Calculated properties

Compound & Space group & Theory & Harmonic mean of the directional hole effective masses [m_e] \\
\hline
MoTe2 & P-6m2 & LDA & 2.099 \\